Formula & Symmetry & Case & Theory & Result \\
\hline
Zr2PdZn & Fm-3m & - & WC & DOS near EF (about ±0.2 eV) 1.375 states/eV per atom; Fermi velocity averaged over the Fermi surface 2.762 10⁵ m/s \\
ZrFePb2O6 & Fm-3m & on the lattice of TiFePb2O6 & PBEsol & DOS near EF (about ±0.2 eV) 0.321 states/eV per atom; spin polarization near EF -100 %; maximum local spin moment 1.552 μ_B \\
Ni5GaP & P4/mmm & - & HSE03 & DOS near EF (about ±0.2 eV) 0.108 states/eV per atom \\
V5Ru4Co & P4/mmm & ε_biax = -1.5% in the (001) plane & r2SCAN & DOS near EF (about ±0.2 eV) 0.947 states/eV per atom; spin polarization near EF 67.80 %; maximum local spin moment 1.532 μ_B; strain-induced change in total energy 6.688 meV/atom; avg. in-plane stress (+ = tension) -5.020 GPa \\
VSn2S2Se4 & C2/m & on the lattice of TaSn2S2Se4 & r2SCAN+rVV10 & DOS near EF (about ±0.2 eV) 0.454 states/eV per atom; spin polarization near EF 74.93 %; maximum local spin moment 1.464 μ_B \\
Al5N2Sb3 & Cm & - & optPBE-vdW & DOS near EF (about ±0.2 eV) 0.229 states/eV per atom \\
Al4NP2Sb & Amm2 & +3% shear strain between [010] and [001] & BEEF-vdW & DOS near EF (about ±0.2 eV) 0.150 states/eV per atom; strain-induced change in total energy 3.213 meV/atom; stress in shear 1.707 GPa \\
Ti4CoAl3 & Cm & +1% biaxial strain in the (001) plane & SOGGA11 & DOS near EF (about ±0.2 eV) 0.957 states/eV per atom \\